DFT-r2SCAN gives an O atom (bonded to 4 Zn at 1.95 to 2.03 Å) in underdense amorphous InGaZnO4 of density 4.75 g/cm³ (defect-free quenched configuration #2) (remark: such values missed their lab check; a learned potential made the glass) a quadrupole coupling C_Q of ¹⁷O of 3.13 MHz and a field-gradient asymmetry η of 0.52.